Compound, Symmetry, Case, Functional, Remark, Result
SnSi4C5, Imm2, +0.5% biaxial strain in the (001) plane, DFT-PBEsol, doubtful, static k value 11.3
ordered W0.75Mo0.25SSe, Pm, "+1.5% [010] uniaxial strain, lateral dimensions fixed", DFT (LDA), -, theoretical lowest direct bandgap 1.210 eV
ordered W0.5Mo0.5STe, -, free-standing 2D crystal, DFT-r2SCAN, -, theoretical lowest direct bandgap 1.638 eV
SnSi3CGe3, Cm, +1.5% biaxial strain in the (001) plane, PET-MAD-S 1.6 (machine-learned potential), -, average volume per atom 20.0 Å3/atom
CoAl, R-3m, FM, DFT-r2SCAN, -, electronic DOS in a window of about ±0.4 eV centered on the Fermi energy 0.582 states/eV per atom; spin polarization ratio near the Fermi energy -44.17 %; highest spin magnetic moment among all atomic sites 1.410 μB
FeNbTe3, P2_1/m, ferromagnetic (010) planes stacked antiferromagnetically, PBE+D3(BJ), -, average volume per atom 24.0 Å3/atom
LiInBr2, P4/mmm, -, AM05, -, effective mass of electrons 0.33 mₑ
ScAlZrO5, Amm2, at 6 gigapascals, DFT-PBEsol, doubtful, harmonic mean of the directional hole effective masses 1.554 mₑ
Co3Ir, Pmm2, -, DFT (LDA), -, electronic DOS in a window of about ±0.2 eV centered on the Fermi energy 1.294 states/eV per atom; average v_F 2.468 10⁵ m/s; spin polarization ratio near the Fermi energy 4.27 %; highest spin magnetic moment among all atomic sites 1.593 μB
rutile SnO2, P4_2/mnm, +0.75% [100] uniaxial strain, DFT-PBE, -, lowest Γ-point phonon frequency excluding acoustic modes (imaginary reported as negative) 111.9 cm^-1
Ta4WZrC6, P3m1, -, PET-OMAD-S (machine-learned potential), -, average volume per atom 11.1 Å3/atom
fluorite-type CoSi2, -, -, DFT-r2SCAN, without LO-TO splitting, highest-frequency Γ mode without LO–TO splitting 349 cm^-1
TiMoN2, P-3m1, -, DFT-PBEsol, -, E_f -1.20 eV/atom
Rh2NiCu2Al5, C2/m, "+1.6% [010] uniaxial strain, lateral dimensions fixed", DFT-PBEsol, -, nearest-neighbor distance averaged over all atoms 2.467 Å; shortest Rh–X distance (X in the first shell) 2.533 Å; maximum distance from Rh to its first-shell neighbors 3.014 Å
ZrTiO4, Cmmm, +1% biaxial strain in the (001) plane, PET-OMAD-S+D3(BJ) (machine-learned potential), -, strain energy per atom 2.434 meV per atom; ⟨σ_∥⟩ (tension positive) 3.402 GPa
AgAl, P-6m2, "+1.6% biaxial strain in (0001), no Poisson relaxation", WC, -, theoretical energy band gap 0.00 eV